First-principles data

- substitutional In on the Nb site in amorphous Ni60Nb40, avg. over sites: RPBE on r2SCAN geometries (remark: the same calculation in r2SCAN missed its lab check; a learned potential made the glass; only 2 sites gave a value; sites were chosen for an easy hop of the host's atom) Ea(vacancy hop) − Ea(Nb self-hop), from barrier difference minus vacancy binding -0.53 eV